DFT results

| crystal | space group | system | method | remark | result |
|---|---|---|---|---|---|
| La2Pd4Sb3As | P-4m2 | - | PBEsol+DMFT | - | largest persistent d-electron local moment in the paramagnet 0.020 μB; maximum equal-time d-shell moment 0.740 μB |
| Li2ScRhO4 | P2/m | - | PBEsol+DMFT | - | largest persistent d-electron local moment in the paramagnet 0.020 μB; maximum equal-time d-shell moment 1.053 μB |
| In2MnZr2S6 | C2/m | (010) surface, 16.3 Å film | PBEsol+DMFT | not the ground state | largest persistent d-electron local moment in the paramagnet 4.743 μB; maximum equal-time d-shell moment 4.771 μB |
| Nb3V2N5 | P-6m2 | - | PBEsol+DMFT | - | largest persistent d-electron local moment in the paramagnet 0.064 μB; maximum equal-time d-shell moment 1.681 μB |
| FePd3Au | C2/c | (001) surface, 6.7 Å film | PBEsol+DMFT | - | largest persistent d-electron local moment in the paramagnet 3.067 μB; maximum equal-time d-shell moment 3.146 μB |
| Heusler MnCo2Si | - | point defect Cd_Mn, 12.5% Cd doping | PBEsol+DMFT | - | largest persistent d-electron local moment in the paramagnet 3.321 μB; maximum equal-time d-shell moment 3.520 μB |
| MnPtCu2 | P4/mmm | - | PBEsol+DMFT | - | largest persistent d-electron local moment in the paramagnet 3.805 μB; maximum equal-time d-shell moment 3.909 μB |
| chalcopyrite copper aluminum diselenide | - | point defect Pd_Al, 1 in every 10 substituted | PBEsol+DMFT | - | largest persistent d-electron local moment in the paramagnet 0.076 μB; maximum equal-time d-shell moment 0.556 μB |
| TiPt5P | P4/mmm | - | PBEsol+DMFT | - | largest persistent d-electron local moment in the paramagnet 0.241 μB; maximum equal-time d-shell moment 1.571 μB |
| HfNbO4 | P-421m | point defect N_O (next to 2 Hf and 1 Nb), 1 in every 16 substituted | PBEsol+DMFT | - | largest persistent d-electron local moment in the paramagnet 0.715 μB; maximum equal-time d-shell moment 1.498 μB |
| Zr3TiSe8 | R-3m | vanadium atom occupying a Zr lattice site, 1 in every 6 substituted | PBEsol+DMFT | - | largest persistent d-electron local moment in the paramagnet 2.538 μB; maximum equal-time d-shell moment 2.918 μB |
| Zr2NbVN4 | P1 | - | PBEsol+DMFT | - | largest persistent d-electron local moment in the paramagnet 0.477 μB; maximum equal-time d-shell moment 1.794 μB; quasiparticle mass enhancement 1.475 |
| Zr10FeSb5 | C2 | neutral Sb vacancy (next to 2 Fe and 8 Zr), 32-atom cell | PBEsol+DMFT | - | largest persistent d-electron local moment in the paramagnet 0.919 μB; maximum equal-time d-shell moment 2.047 μB |
| TiCo4Cu | F-43m | - | PBEsol+DMFT | - | largest persistent d-electron local moment in the paramagnet 0.466 μB; maximum equal-time d-shell moment 1.622 μB |
| Co2ZrSi2 | I4/mmm | Na substituting for Zr, 1 in 5 | PBEsol+DMFT | - | largest persistent d-electron local moment in the paramagnet 0.094 μB; maximum equal-time d-shell moment 1.355 μB |
| LaNiRuAl2 | P4/nmm | - | PBEsol+DMFT | - | largest persistent d-electron local moment in the paramagnet 0.081 μB; maximum equal-time d-shell moment 1.421 μB; quasiparticle mass enhancement 1.101 |